Simulation summary

formula & system & theory & remark & thermodynamic transition level ε(+1/0) relative to the valence band maximum of amorphous SiO$_{2}$ [eV] & (+1/0) charge transition level below the CBM of amorphous SiO$_{2}$ [eV] & E$_{t}$ − E$_{v}$ (0/-1), 4H-SiC [eV] & depth of the 0/-1 charge transition level below the conduction band edge of 4H-SiC [eV] & thermodynamic transition level ε(0/-1) relative to the valence band maximum of amorphous SiO$_{2}$ [eV] & (0/-1) charge transition level below the CBM of amorphous SiO$_{2}$ [eV] \\
\hline
C on Si's site near the interface of nitrided SiO2 on the polar faces of 4H-SiC & 5.8 Å into the 4H-SiC from interface 1, the Si face, (0001), of 4H-SiC against nitrided SiO2, at a site bonded to 4 C & hybrid DFT (HSE06) & one site in one model; one charge is only metastable; this method missed its lab check & 2.39 & 5.09 & 3.48 & -0.35 & 5.97 & 1.50 \\